compound; case; theory; remark; result
antipolar Pbca Hf0.5Zr0.5O2 (100) slab in vacuum (6 cation layers); 1 NH3 adsorbed on each side of the slab per 27 Å² cell, Hf and Zr on alternating planes, indexed to a 10.0 × 5.2 × 5.1 Å bulk cell; HSE06 on r2SCAN+rVV10 geometries; "not checked against measurements; sensitive to the arrangement of H; the k-mesh can miss a band edge"; electron affinity measured from the bulk EC to the mean of the two surface vacuum levels 0.89 eV
a free-standing (001) film of 6 cation layers cut from polar orthorhombic (Pca21) HfO2; polar axis c, with 2 HF taken up on each face per 26 Å² cell, faces named by its polarization as cut; r2SCAN+rVV10; "not checked against measurements; the film left that phase as it relaxed, and what it became depends on the search; sensitive to the arrangement of H; the k-mesh can miss a band edge"; depth of the conduction band minimum below the vacuum level of the positive polar face 1.71 eV